Computed values

Crystal & Symmetry & System & Theory & Remark & Result \\
\hline
NiCl2(10-14) slab & - & reaction Ni(NH2)2* → Ni vacancy + Ni(NH2)2(g) at a top Ni atom (originally bonded to 5 Cl), surface unit cell of 1.44 nm² & rev-vdW-DF2//r2SCAN+rVV10 & not checked against measurements; another spin state is close in energy; its electronic state is in doubt & E_des of the etch product 3.00 eV \\
P diffusion along the Σ13 (31-40)[0001] symmetric tilt grain boundary in hcp Ru & - & - & PBEsol & the same calculation in r2SCAN missed its lab check & ΔE_sub of P relative to the most stable P state there 0.00 eV; E(P_Ru + V_Ru pair) − E(most stable P state there) 1.19 eV; energy difference between the P interstitial or interstitialcy and the most stable state of P there 0.86 eV \\
InGaZnO4 & P2/m, No. 10 & complex formed by a tin substitutional on indium and the oxygen self-interstitial, cation-ordered model, 6-fold O-coordinated In site, mean neighbour distance 2.19 Å, spin moment 1 μB at charge 0 and 0 μB at charge -1 & HSE06 & one charge is never the lowest (negative U); it has rearranged away from the named sites; the pair isn't bound at some charges & ΔQ in the one-dimensional configuration coordinate diagram (0/-1) 7.45 amu^½ Å; largest atom displacement on changing charge state, 0/-1 0.96 Å \\
glassy TiSi2O6 & - & one NH3 molecule, guest stationary in the most stable position of one cell, its centre 2.42 Å from the nearest atom of the empty glass, nearest guest–host pair H–O at 2.17 Å & r2SCAN+rVV10 & a learned potential made the glass; bonds of the glass change & sum of the net Bader charges of the molecule's atoms 0.11 e; bond length (maximum over the molecule's bonds) 1.024 Å; maximum displacement magnitude among the glass matrix atoms 0.77 Å; strain energy of the glass network 0.63 eV \\
wurtzite AlN & P63mc & Mg on Al's site next to Y on Al's site, in its lowest form at each charge & r²SCAN & not checked against measurements & relaxation volume for q = -1, E_F at the VBM 17.3 Å³; relaxation volume (charge state -1, electron reservoir at the CBM) 10.6 Å³; sensitivity of the defect formation energy to biaxial tensile strain in the (001) plane, charge state -1, electron chemical potential at the VBM -541 meV/%; strain sensitivity of the defect formation energy under [100] uniaxial tensile stress, signed minimum over orientations (q = -1, Fermi level at VBM) -201 meV/%; maximum strain derivative of the defect formation energy over orientations, uniaxial tension along [100], charge state -1, Fermi level at the VBM -189 meV/% \\
bare (001) surface of monoclinic HfO2 & - & surface O atom (bonded to 2 Hf, and to B of the adsorbate; 0.2 Å above the adsorbate-free surface's top heavy atom) beside reacted B2H6 (split into BH2 (on Hf and O) and BH4 (on Hf)), coverage 0.95 × 10¹⁴ cm⁻² & r2SCAN ΔSCF on r2SCAN+rVV10 geometries & its lab check passed, but had no case like this; the surface is metastable, as it has a lower form; other products may be lower & O 1s BE (vs. E_vac of the adsorbate-free surface, one-point calibration to experiment) 537.56 eV; O 1s binding energy shift relative to the substrate peak 1.51 eV; O 1s XPS shift due to initial-state effects, measured from the substrate's own peak 0.73 eV; ΔBE_final(O 1s) vs. substrate peak 0.78 eV \\
Si(110), with one F on each top Si atom & - & etch step (*Si)SiF3 + H2O(g) → *SiH + SiF3(OH)(g) (H2O breaking the last Si-Si back bond; once the site has reacted with 2 F2), 1.25 nm² cell & transition-state theory on HSE06-D3(BJ)//r2SCAN+rVV10 with a CCSD(T) cluster correction & r2SCAN+rVV10 missed its lab check on barriers & log10 of the reaction rate per free site in s⁻¹ from the gas phase at 1 Torr and 25 °C -13.3; log10 of the reaction rate per free site in s⁻¹ from the gas phase at 1 Torr and 250 °C -7.2; log10 of the reaction rate per free site in s⁻¹ from the gas phase at 1 Torr and 600 °C -3.8; log₁₀ of the surface reaction rate constant k (s⁻¹) from the adsorbed state at 25 °C -7.5; log₁₀ of the surface reaction rate constant k (s⁻¹) from the adsorbed state at 250 °C -0.4 \\
inward diffusion of O at the Si/Ti-terminated TiSi(210) surface & - & axes b < c < a, the most weakly bound atom of an adsorbed layer of 10.3 O atoms/nm² (10 per cell), with the others left on the surface, from its most stable site on the surface to that up to 2.15 Å deep & BEEF-vdW on rescaled rev-vdW-DF2 geometries & not checked against measurements & overall activation energy (no ZPE) 0.65 eV \\
ZnO & P6_3mc, No. 186 & wurtzite, (0001)[1-100] shear at a fixed hydrostatic pressure of 8 GPa, other stress components relaxed, stress and strain relative to the hydrostatic state & r²SCAN & - & ΔV/V_0 at shear strain γ = 21% -2.4 %; ΔV/V_0 at shear strain γ = 24.5% -3.3 %; ΔV/V_0 at shear strain γ = 28% -4.3 %; ΔV/V_0 at shear strain γ = 31.5% -5.4 %; ΔV/V_0 at shear strain γ = 33.2% -6.0 %; ΔV/V_0 at shear strain γ = 35% -6.6 % \\
MoSi2 & I4/mmm, No. 139 & manganese diffusing by the vacancy mechanism, occupying the Mo lattice site, associated with a missing Mo atom & optB86b-vdW on r2SCAN geometries & not checked against measurements; may not be converged with the cell's size & solute–vacancy binding enthalpy at 0 K (positive when the pair is bound) 0.13 eV \\
GaN(0001) with θ(OH) = 0.75 and θ(H2O) = 0.25 per top-layer Ga atom & - & reaction O-H* + ZnEt2 → O-ZnEt* + C2H6 (first ligand exchange), surface cell area 1.05 nm² & RPBE//r2SCAN+rVV10 & not checked against measurements; other bonds change too; the polar slab has an unscreened field & reaction energy after desorption of the gaseous product, relative to the separated reactants -1.62 eV; reaction energy excluding product desorption (separated reactants to adsorbed products) -1.49 eV; E_des (product) -0.13 eV \\
V & Im-3m, No. 229 & F_i diffusion, at the highest-energy saddle point for 3D diffusion, F coordinated by 4 V & r²SCAN & run without spin, though r2SCAN would give the crystal moments & ħω of F (softer of two modes perpendicular to the path, fixed host) 64 meV; higher vibrational energy ħω of F perpendicular to the migration path (host atoms fixed) 64 meV \\